First-principles data

We ran HSE on CdInPTe (R3m) and found that its calculated band gap is 0.56 eV.

When Mg2BaN2 (#164) is calculated with HSE, the calculated band gap is 1.98 eV.

When In2GaAs2Sb (Cm) is calculated with rSCAN, the calculated band gap is 0.00 eV.

We ran HSE on V2YLaO8 (#82) (-3% equibiaxial strain in (100)) and found that its calculated band gap is 4.31 eV.

We ran PBEsol+SOC on FeMn2Pt2Ni4 (Immm) (remark: not the ground state) and found that its calculated band gap is 0.00 eV.

When Ru3W5 (#115) is calculated with GGA-PBEsol, the calculated band gap is 0.00 eV.

We ran HSE on antifluorite K2Te (under uniaxial strain of +3% in the [001] direction) and found that its calculated band gap is 2.84 eV.

When TaW3 (#166) is calculated with r²SCAN, the calculated band gap is 0.00 eV.

We ran DFT-LDA on SrLiNaSiO4 (#82) and found that its calculated band gap is 4.50 eV.

When ZnAg2SiTe4 (#121) is calculated with GGA-PBEsol (remark: doubtful: the gap is so narrow that the bands may be crossed or inverted), the calculated band gap is 0.08 eV.

We ran HISS on Ge3C (#160) (under uniaxial strain of -1.5% in the [11-20] direction) and found that its calculated band gap is 0.00 eV.

When La2O2ClI (P4mm) is calculated with HSE, the calculated band gap is 4.89 eV.